Computed values

aluminum (Al) (Fm-3m, No. 225), perfect a/2⟨110⟩ edge dislocation with a ⟨110⟩ line on {001}, Burgers vector 1/2⟨110⟩, line along ⟨110⟩, glide plane (001), core structure: spread on (001), dipole array with cores 42 Å apart by DFT-PBEsol (remark: not checked against measurements; the shear moduli aren't converged) => core energy (core radius b) 0.232 eV/Å